hexagonal SiC in P63mc, interstitial helium at a (0001) stacking fault, (4,1) in Zhdanov notation,, charge state 0 in 4H, measured from its energetically preferred site in the bulk crystal, Zhdanov numbers listed towards the Si-terminated face | HSE06 on r²SCAN geometries (VASP) (remark: not checked against measurements) | site energy (0.9 Å from the fault's middle towards the cation face, beside 4 Si): 0.567 eV | site energy (3.7 Å from the fault's middle towards the cation face, beside 3 Si and 3 C): -0.009 eV
GaP in F-43m, Y on Ga's site at the coherent twin boundary on (111), a rotation twin, charge 0, relative to its site in the bulk | PBEsol on rescaled r²SCAN geometries (VASP) (remark: not checked against measurements) | site energy (1.2 Å from the fault's middle towards the anion face, in hexagonal stacking): -0.058 eV | site energy (2.0 Å from the fault's middle towards the cation face, in cubic stacking): -0.111 eV
cubic Si in Fd-3m, Ge substituting for Si at an intrinsic stacking fault (ISF) on (111), defect charge 0, its bulk site taken as zero | r²SCAN (VASP) (remark: not checked against measurements) | site energy (0.4 Å from the fault's middle, in hexagonal stacking): -0.010 eV | site energy (2.8 Å from the fault's middle, in hexagonal stacking): -0.012 eV | site energy (3.6 Å from the fault's middle, in cubic stacking): 0.003 eV | site energy (5.9 Å from the fault's middle, in cubic stacking): 0.002 eV | site energy (9.8 Å from the fault's middle, in cubic stacking): 0.000 eV
hexagonal Ge in P63/mmc, substitutional N on the Ge site at the I3 (T2) (0001) stacking fault, defect charge +1, its bulk site taken as zero | HSE06 on r²SCAN geometries (VASP) (remark: not checked against measurements; the charge may not stay on the guest) | site energy (1.2 Å from the fault's middle, in hexagonal stacking): -0.001 eV | site energy (2.1 Å from the fault's middle, in cubic stacking): 0.004 eV | site energy (4.5 Å from the fault's middle, in cubic stacking): 0.001 eV
cubic GaAs in F-43m, beryllium on a gallium site at a coherent twin boundary (CTB) on (111), rotational twin, q = -1, referenced to the corresponding bulk site on the polar fault's low-energy side | PBEsol on rescaled r²SCAN geometries (VASP) (remark: not checked against measurements; uncertain by about 0.005 eV from the potential step across the fault) | site energy (1.2 Å from the fault's middle towards the anion face, in hexagonal stacking): 0.031 eV | site energy (2.0 Å from the fault's middle towards the cation face, in cubic stacking): 0.011 eV | site energy (4.5 Å from the fault's middle towards the anion face, in cubic stacking): -0.001 eV